[DFT (PBE)] Co3Fe (space group Pm-3m), (111) surface, 8.0 Å film (remark: doubtful: it includes the strain energy of another functional's geometry): γ_surf = 2.14 J/m^2
[MACE-MPA-0 (machine-learned potential)] NiCo2Fe3(010) slab (space group Cmmm), film 17.5 angstroms in thickness: γ_surf = 2.35 J/m^2
[r2SCAN meta-GGA] HgCd2S2Te(11-20) slab (space group P3m1), film 4.3 angstroms in thickness: γ_surf = 0.23 J/m^2
[MACE-MPA-0 (machine-learned potential)] SnBa(001) slab (space group Cmcm), film 18.9 angstroms in thickness: γ_surf = 0.47 J/m^2
[DFT (PBE)] Nb2Cr2CN (space group P4mm), (110) surface, 8.6 Å film (remark: doubtful: it includes the strain energy of another functional's geometry): γ_surf = 1.95 J/m^2
[PET-MAD-S 1.6 (machine-learned potential)] GaInSb2(11-20) slab (space group P3m1), film 4.5 angstroms in thickness: γ_surf = 0.39 J/m^2
[DFT (PBE)] yttrium hypocarbide electride(11-20) slab, film 9.0 angstroms in thickness: γ_surf = 1.29 J/m^2
[PET-OMAD-S (machine-learned potential)] TiTa3(110) slab (space group Fm-3m), film 4.7 angstroms in thickness: γ_surf = 2.32 J/m^2
[optB88-vdW] ZnTi2Si(110) slab (space group Pmmm), film 9.0 angstroms in thickness (remark: doubtful: it includes the strain energy of another functional's geometry): γ_surf = 1.71 J/m^2
[WC] B27 titanium monosilicide(100) slab, film 6.5 angstroms in thickness (remark: doubtful: it includes the strain energy of another functional's geometry): γ_surf = 2.65 J/m^2
[MEAM (force field)] Pt2Mo-type Ni2V(110) slab, film 4.1 angstroms in thickness: γ_surf = 2.00 J/m^2
[DFT (PBE)] NiCoFe2(110) slab (space group P4/mmm), film 3.4 angstroms in thickness (remark: doubtful: it includes the strain energy of another functional's geometry): γ_surf = 2.55 J/m^2
[optB88-vdW] TlBiSeTe (space group R3m), (11-20) surface, 4.4 Å film (remark: doubtful: it includes the strain energy of another functional's geometry): γ_surf = 0.35 J/m^2
[PET-OMat-S (machine-learned potential)] AuCuSb2 (space group P-3m1), (10-10) surface, 14.8 Å film: γ_surf = 0.36 J/m^2
[DFT-LDA] ZrHfN2(110) slab (space group P4/mmm), film 9.1 angstroms in thickness (remark: doubtful: it includes the strain energy of another functional's geometry): γ_surf = 2.03 J/m^2
[revPBE] columbium (Nb), (001) facet, film 16.5 angstroms in thickness (remark: doubtful: it includes the strain energy of another functional's geometry): γ_surf = 2.20 J/m^2; vs experimental value: Nb (Im-3m): mean surface energy = 2.1 J/m² (high temperature, printed temperature unit doubtful)
[PET-MAD-S 1.6 (machine-learned potential)] FeAsCl (space group Pmn21), (010) surface, 5.7 Å film: γ_surf = 1.76 J/m^2
[r2SCAN meta-GGA] TiB (space group Pnma), (010) surface, 4.6 Å film (remark: doubtful: it includes the strain energy of another functional's geometry): γ_surf = 3.27 J/m^2
[DFT (PBE)] B1 gallium mononitride(001) slab, film 10.7 angstroms in thickness: γ_surf = 0.83 J/m^2
[DFT (PBEsol)] rock-salt lanthanum monoselenide(001) slab, film 18.3 angstroms in thickness (remark: doubtful: it includes the strain energy of another functional's geometry): γ_surf = 0.59 J/m^2
[DFT (PBEsol)] MgZnO2 (space group P3m1), (11-20) surface, 8.2 Å film: γ_surf = 1.25 J/m^2
[r²SCAN+rVV10] rock-salt RbH (space group Fm-3m), (110) surface, 10.5 Å film (remark: doubtful: it includes the strain energy of another functional's geometry): γ_surf = 0.34 J/m^2
[DFT (PBE)] Ge5STe4(010) slab (space group Cm), film 8.2 angstroms in thickness (remark: doubtful: it includes the strain energy of another functional's geometry): γ_surf = 0.16 J/m^2
[DFT-LDA] fluorite-type cobalt disilicide(110) slab, film 3.8 angstroms in thickness (remark: doubtful: it includes the strain energy of another functional's geometry): γ_surf = 1.97 J/m^2